PBEsol run on Al3VSc2 [R-3m] finished: shear modulus G = 73 GPa, Young's modulus = 175 GPa
r2SCAN run on Zr4HfN6 [Cmcm], F at infinite dilution finished: solution energy of F on the N site = -3.32 eV, ΔH_sol(F on N site) at saturation = 1.29 eV, relaxation volume of F on the N site = 2.3 Å³
r2SCAN+rVV10 run on Zn2MgS3 [Cmc2_1] finished: E_f = -1.19 eV atom⁻¹
harmonic phonons (r2SCAN, with PBEsol's Born charges) run on Gd3SbO7 [Cmcm] finished: lowest Γ-point optical phonon frequency (r2SCAN, negative if imaginary) = 38 cm^-1, ω_max(Γ) (r2SCAN, no LO-TO splitting) = 770 cm^-1, ω_min at cell-doubling q-points (r2SCAN, negative if imaginary) = 32 cm^-1, largest-magnitude imaginary frequency in the r2SCAN phonon spectrum (shown as negative, 0 if none) = 0 cm^-1, maximum phonon wavenumber at the r2SCAN level = 770 cm^-1, average phonon frequency (r2SCAN) = 324 cm^-1
PBEsol run on KTiTaO5 [Pnma] finished: compression modulus = 75 GPa
r2SCAN run on TlPaO3 [Pm-3m] finished: cell volume per atom = 16.8 Å³ per atom
PBEsol run on beta-Rh2As(112) surface finished: E_vac − E_F = 4.82 eV
r2SCAN+U run on PdV2O6 [C2/c] finished: ρ_calc = 4.03 g/cm3, decomposition energy ΔE_d (compound minus competing phases) = 24 meV/atom
r2SCAN run on Al2IrHf5 [I4/mcm] finished: E_f = -0.46 eV atom⁻¹
r2SCAN run on NiZr3Ge3(20-1) surface [C2/m], no spin finished: γ_surf = 1.62 J m⁻²
r2SCAN+rVV10 run on In2MoO6 [P321] finished: compression modulus = 167 GPa
RPBE run on alpha-yttrium dicarbide(110) surface finished: RPBE adsorption energy of O = -0.112 eV
DD-r2SCANH with spin-orbit coupling run on La4CaSi3O13 [P6_3] finished: computed bandgap energy = 7.86 eV
r2SCAN run on InHf4N2(023) surface [Cmcm] (remark: perhaps lowered by a distortion) finished: γ_surf = 1.70 J m⁻²
r2SCAN run on Zn2CuLi2(01-18) surface [R-3m] finished: E_vac − E_F = 3.56 eV
derived from HSE06, and from the study of self-trapping (r2SCAN, with the carrier's self-interaction removed), with any spin-orbit correction run on Ga2Sr3O6 [I4/mmm] finished: computed E_g (incl. any SOC shift) − STH level depth = 1.98 eV